ZrIn2F6 in C2/m, #12, (0 1 0) surface plane, thickness t = 11.6 Å; HSE12s; calculated E_g 3.77 eV
AgAuZrHf in P4mm, #99, (1 1 0) surface plane, thickness t = 7.3 Å; DFT-PBEsol; E_vac − E_F 4.26 eV
In3AuPd12 in P4/mmm, #123, neutral vacancy on the Pd sublattice (V_Pd) (site 3 of 5), 32-site supercell; rev-vdW-DF2; average DOS within approximately ±0.4 eV of the Fermi level 0.812 states/eV per atom
Na2KBO3 in Pmmn, #59, Sr at the Na position (Sr_Na), on 1 of 8 sublattice sites; DFT-HSE06 (remark: doubtful); total magnetic moment per cell 0.250 Bohr magnetons; highest spin magnetic moment among all atomic sites 0.012 Bohr magnetons
In2AlN3 in Cm, neutral N vacancy (site 6 of 6), 36-atom cell; DFT-r2SCAN (remark: doubtful); total magnetic moment per cell 0.331 Bohr magnetons; highest spin magnetic moment among all atomic sites 0.020 Bohr magnetons
MoCo2Si3 in R3m, #160, Sb at the Si position (Sb_Si) (site 1 of 3), on 1 of 12 sublattice sites; DFT-PBEsol; substitution energy 1.79 eV
L12 PtFe3, Ru at the Pt position (Ru_Pt), on 1 of 8 sublattice sites; SevenNet-0 (machine-learned potential); substitution energy 0.46 eV
Al2AgSrSi in Imm2, #44, (0 1 0) surface plane, thickness t = 10.9 Å; DFT-PBEsol; average DOS within approximately ±0.2 eV of the Fermi level 0.367 states/eV per atom
Ga5As2Sb3 in I-4m2, #119, (1 0 0) surface plane, thickness t = 6.3 Å; GAM; electron affinity 4.36 eV
MoPt4 in I4/m; PET-OMat-S (machine-learned potential) (remark: without LO-TO splitting); maximum zone-center phonon frequency (no LO-TO splitting) 166 1/cm
γ-tungstia, Na at the W position (Na_W) (site 2 of 2), on 1 of 8 sublattice sites; DFT (LDA) (remark: doubtful: it includes the strain energy of another functional's geometry); substitution energy 14.55 eV
FeTiBa2O6 in Fm-3m, #225, neutral vacancy on the Ti sublattice (V_Ti), 40-site supercell; DFT-r2SCAN; mean radial displacement of the defect's first coordination shell (positive outward) 0.238 angstrom; largest displacement magnitude among host-lattice atoms 0.238 angstrom